Calculations on Zn2In (Cmcm) with DFT-r2SCAN yield a ΔH$_f$ of 0.12 eV atom⁻¹.